| compound | system | theory | remark | adsorption energy (negative if bound) [eV] |
|---|---|---|---|---|
| HCHO on the fully Si–H terminated Si(111) surface | molecularly adsorbed at 0.87 per nm² | RPBE-D3//r²SCAN+rVV10 | not checked against measurements | -0.15 |